Simulation summary

Within GGA-PBEsol, zinc on the silver site (Zn_Ag) in chalcopyrite silver gallium ditelluride (1 out of 8) is found to have a substitution energy of 0.30 eV.
Within MACE-MPA-0 (machine-learned potential), bismuth on the selenium site (Bi_Se) in K2Se (dipotassium selenide) (space group I4/mmm) (+1.5% biaxial strain in the (001) plane, 1/8 doping) (remark: doubtful) is found to have a substitution energy of 2.86 eV.